Calculated properties

crystal  symmetry  case  theory  result
Ba2 Ca1 H6  Fm-3m  -  DD-RSH-CAM with spin-orbit coupling  computed DD-RSH-CAM E$_g$(min. direct) − E$_g$(fundamental) 0.06 eV
Na2 O12 Pb2 S3  I2$_1$3  -  r2SCAN meta-GGA  computed bandgap 5.16 eV
Ba1 Se2 Sr3 Te2  R-3m  -  r2SCANh  V/N 35.8 A^3/atom
Cd1 Hf1 Mg1 Pd2(100)  C2/m  sites: 2  the study of adsorption in the RPA (on RPBE's orbitals and structures)  RPA site energy difference for adsorbed H (atop minus most favorable other site) 0.31 eV